Calculated properties

USb₂O₆ [C2/m, No. 12] by r²SCAN+D4 → ΔH_f -2.28 eV atom⁻¹
HfCuTlTe₃ [P2₁/m, No. 11] by r²SCAN+rVV10 → ΔH_f -0.62 eV atom⁻¹